Computed values

O vacancy with Mg in place of Hf beside it near the interface of monoclinic HfO2(001) on amorphous SiO2, 0.2 Å into the monoclinic HfO2 from interface 1
functional: hybrid DFT (HSE06)
remark: one site in one model; this method missed its lab check
isotropic Si-29 hyperfine coupling constant of the atom with the largest spin density, charge state -1: -1166.2 MHz

As on Si's site near the interface of SiO2 on Si0.75Ge0.25(001) strained to Si, 1.2 Å into the amorphous SiO2 from interface 1, at a site bonded to 4 O
functional: hybrid DFT (HSE06)
remark: one site in one model; this method missed its lab check
isotropic Si-29 hyperfine coupling constant of the atom with the largest spin density, charge state 0: -578.1 MHz

O vacancy near the interface of nitrided SiO2 on 4H-SiC(11-20), 0.6 Å into the amorphous SiO2 from interface 1, at a site bonded to 2 Si
functional: hybrid DFT (HSE06)
remark: one site in one model; this method missed its lab check
isotropic Si-29 hyperfine coupling constant of the atom with the largest spin density, charge state +1: -133.7 MHz

In dangling bond (backed by two P and one O) with Si in place of the In near the interface of Al2O3 on In-terminated InP(001), 0.3 Å into the InP from interface 2, the lower cation-terminated (001) face of InP against Al2O3
functional: hybrid DFT (HSE06)
remark: one site in one model; this method missed its lab check
isotropic Si-29 hyperfine coupling constant of the atom with the largest spin density, charge state -1: -228.9 MHz

an O vacancy with added 2 H near the interface of amorphous La2O3 on amorphous SiO2, 0.5 Å into the amorphous La2O3 from interface 1
functional: hybrid DFT (HSE06)
remark: one site in one model; the passivant doesn't stay bonded at the defect; this method missed its lab check
isotropic Si-29 hyperfine coupling constant of the atom with the largest spin density, charge state +3: -691.1 MHz

H-containing N_Si complex near the SiO2/Si(001) interface (model no. 3), 7.3 Å into the Si from interface 1
functional: hybrid DFT (HSE06)
remark: one site in one model; this method missed its lab check
isotropic Si-29 hyperfine coupling constant of the atom with the largest spin density, charge state +1: -90.7 MHz

interstitial O near the interface of HfO2 on Si(001), 0.7 Å into the Si from interface 1, the upper (001) face of Si against HfO2, bonded to 2 Si at charge 0, bonded to 1 Hf + 2 Si at charge -2
functional: hybrid DFT (HSE06)
remark: one site in one model; this method missed its lab check
isotropic Si-29 hyperfine coupling constant of the atom with the largest spin density, charge state -1: -278.2 MHz